Calculated properties

Compound	Case	Functional	Remark	log₁₀[k(25 °C)/s⁻¹] for reaction from the adsorbed complex	log₁₀[k(250 °C)/s⁻¹] for reaction from the adsorbed complex	log₁₀[k(600 °C)/s⁻¹] for reaction from the adsorbed complex
a-SiO<sub>2</sub> (4.1 F/nm²)	etch step (*O)3SiF + HF(g) + NH3(g) → (*O)2SiF2 + *OH + NH3(g) (HF breaking the Si-O back bond, with NH3 as the proton's relay), reacting Si: initial d(Si-F) = 1.56 Å, d(Si-O) = 1.61, 1.62, 1.64 Å, 1.64 Å bond broken, 1.45 nm² supercell	transition-state theory on HSE06-D3(BJ)//r2SCAN+rVV10 with a CCSD(T) cluster correction	r2SCAN+rVV10 missed its lab check on barriers; one patch of a glass that a learned potential made; one site of one small amorphous model; the surface is metastable, as it has a lower form; this method's largest rise lies between other states	6.4	9.3	10.8